DFT results

HSE06, on r2SCAN's cells gives tetragonal Cs5(N3)Se2 in No. 140 a slope of the HSE06 band gap with pressure of -91 meV per GPa and a HSE06 gap's slope with the logarithm of the volume of 0.65 eV. HSE06, on r2SCAN+rVV10's cells predicts that orthorhombic Cs4CaCdSe4 in No. 50 has a slope of the HSE06 band gap with pressure of 155 meV per GPa and a HSE06 gap's slope with the logarithm of the volume of -3.16 eV.